Calculated properties

compound & system & functional & remark & saddle-point energy measured from the neutral passivated site and a gas-phase H$_2$S molecule at infinite separation [eV] \\
\hline
Si dangling bond with mixed Ge/O/Si backbonding near the interface of a HfO$_2$/SiO$_2$ stack on Si$_{0.75}$Ge$_{0.25}$(001) pseudomorphic to Si & 0.6 Å into the Si0.75Ge0.25 from interface 1, the upper (001) face of Si0.75Ge0.25 against SiO2, total charge 0, reaction: Si-H + H2S → Si-SH + H2 & RPBE & one path at one site in one model; an end point may not be fully relaxed; not checked against measurements & 3.41 \\